Computed values

r2SCAN+U gives β-vanadyl phosphate a bulk modulus B_0 of 51 GPa.

DFT-r2SCAN predicts that lithium metavanadate (space group P2₁/c, #14) has a bulk modulus B_0 of 46 GPa.

DFT-r2SCAN predicts that Y₂Al₃Ge (space group R3̄m, #166) has a bulk modulus B_0 of 86 GPa.

DFT-r2SCAN predicts that Al₄GeO₈ (space group P4₂/nnm, #134) has a bulk modulus B_0 of 207 GPa.

r2SCAN+rVV10 gives Cu₂Ag₂Sn (space group R3̄m, #166) a bulk modulus B_0 of 117 GPa.

r2SCAN+rVV10 gives CuCd (space group Pm3̄m, #221) a bulk modulus B_0 of 111 GPa.

DFT-PBEsol gives Tm₅Pb₃Ge (space group P6₃/mcm, #193) a bulk modulus B_0 of 69 GPa.

DFT-r2SCAN predicts that SrLaC4 (space group C2/m) has a bulk modulus B_0 of 73 GPa.